reaction RhCp(CO)2* → Rh(cyclo[CCHCHCHCH])(CO)2* + H* on Rh(100) | rev-vdW-DF2 (remark: this method puts whole depositions too far uphill; an adsorbate's ring lies on the surface, and has nearly left its metal) | reaction energy (each species adsorbed separately): -0.58 eV
hydroxylated rutile SnO2(110), with 4.7 terminal OH and 4.7 bridging OH per nm², reaction O-Sn(tBu)(NMe2)2* + H2O → O-Sn(tBu)(NMe2)(OH)* + HNMe2 (co-reactant's ligand exchange; following O-H* + Sn(tBu)(NMe2)3 → O-Sn(tBu)(NMe2)2* + HNMe2; the grafted Sn is bonded to one O of the surface), 1.29 nm² cell | rev-vdW-DF2//r²SCAN+rVV10 (remark: not checked against measurements; other bonds change too; sensitive to the slab's thickness) | reaction energy (from the separated reactants to the separated products): -0.25 eV | reaction energy (from the separated reactants to the adsorbed products, before desorption): -0.71 eV | desorption energy of the gaseous product: 0.46 eV
the reaction Mo(PF3)* → Mo* + PF3* on Si-terminated Mo5Si3(110) | r²SCAN+rVV10//rev-vdW-DF2 (remark: this method puts whole depositions too far uphill; a ligand is bound by another atom than usual) | reaction energy (each species adsorbed separately): 0.36 eV
reaction Mo(NH3)Cp2* → Mo(NH2)Cp2* + H* on Mo/N-terminated β-Mo2N(001) | rev-vdW-DF2 (remark: this method puts whole depositions too far uphill; an adsorbate's ring lies on the surface, and has nearly left its metal) | reaction energy (each species adsorbed separately): -0.73 eV
F-covered monoclinic HfO₂(1̄11), 18.3 F atoms/nm², ligand transfer F* + TiCl4 → Cl* + TiFCl3, which hands Cl to a top Hf atom (originally bonded to 5 F and 3 O; already with 1 Cl in place of as many F), simulation cell with a 1.31 nm² cross-section parallel to the surface | ωB97M-V//r²SCAN+rVV10 (remark: not checked against measurements; the ligand ends on another atom; the starting surface has a lower form; the surface is metastable, as it has a lower form) | reaction energy (from the most strongly bound state found to the separated products): 1.30 eV
the reaction Cu(CH3CH(CH2)CH3)* → Cu(CH3C(CH2)CH3)* + H* on Al/Cu-terminated η2-CuAl(001) (axes b < c < a) | optB88-vdW//rev-vdW-DF2 (remark: this method puts whole depositions too far uphill) | reaction energy (each species adsorbed separately): 0.31 eV
bare wurtzite ZnO(10-10), reaction SiH2Cl2 → SiH2Cl* + Cl* (dissociative adsorption), calculated in a cell of 1.34 square nanometers | rev-vdW-DF2//r²SCAN+rVV10 (remark: not checked against measurements; the path is probably at a poor site) | reaction energy (from the separated reactants to the product): -2.19 eV
reaction N2* → 2 N* on Mo/Si-terminated tetragonal MoSi2(110) | rev-vdW-DF2 (remark: not checked against measurements) | reaction energy (each species adsorbed separately): -1.72 eV
α-cristobalite SiO₂(101) surface with 4.9 single silanol groups/nm², reaction O-Ga(NMe2)2* + NH3 → O-Ga(NH2)(NMe2)* + HNMe2 (co-reactant's ligand exchange; following O-H* + Ga(NMe2)3 → O-Ga(NMe2)2* + HNMe2; the grafted Ga is bonded to one O and one OH of the surface), calculated in a cell of 1.63 square nanometers | RPBE//r²SCAN+rVV10 (remark: not checked against measurements) | reaction energy (from the separated reactants to the separated products): -0.02 eV | reaction energy (from the separated reactants to the separated products, at the best site found): -0.25 eV | reaction energy (from the separated reactants to the adsorbed products, before desorption): -0.63 eV | desorption energy of the gaseous product: 0.61 eV
Co(CO)₃(NO)(ads) → Co(CO)₂(NO)(ads) + CO(ads) on Co(0001) | optB88-vdW//rev-vdW-DF2 (remark: this method puts whole depositions too far uphill; a ligand is bound by another atom than usual) | reaction energy (each species adsorbed separately): -0.17 eV
CH₃C(CH)NH₂(ads) → CH₃C(C)NH₂(ads) + H(ads) on the Pt(111) surface | rev-vdW-DF2 (remark: not checked against measurements) | reaction energy (each species adsorbed separately): -0.36 eV
surface reaction HI(a) → H(a) + I(a) over Si-terminated CoSi₂(111) precovered by I at 7.2 per nm², 1.12 nm² of surface per periodic cell | rev-vdW-DF2 (remark: not checked against measurements) | reaction energy (each species adsorbed separately): -0.54 eV
reaction Al(CH2CHCH2)(N(CH3)2)* → Al(N(CH3)2)* + CH2CHCH2* on Al-terminated NiAl(100) | optB88-vdW//rev-vdW-DF2 (remark: this method puts whole depositions too far uphill) | reaction energy (each species adsorbed separately): -0.45 eV
HCHO* dissociation to HCO* and H* on the Mo(110) surface with 2.3 preadsorbed EtCp ligands per nm², 1.75 nm² of surface per periodic cell | RPBE//rev-vdW-DF2 (remark: not checked against measurements) | reaction energy (each species adsorbed separately): -0.11 eV
the reaction Ir(C2H4)2(Cp)* → Ir(C2H4)(Cp)* + C2H4* on Ir(100) | optB88-vdW//rev-vdW-DF2 (remark: this method puts whole depositions too far uphill; an adsorbate's ring lies on the surface, and has nearly left its metal) | reaction energy (each species adsorbed separately): -3.60 eV
SiH₂I₂(ads) → SiHI₂(ads) + H(ads) on Si-terminated tetragonal WSi₂(112), CH-precovered at 6.4 nm⁻², 1.24 nm² of surface per periodic cell | RPBE//rev-vdW-DF2 (remark: not checked against measurements; the surface itself rearranges; the layer rearranges into a higher form than its reference, and a lower one may exist) | reaction energy (each species adsorbed separately): -0.82 eV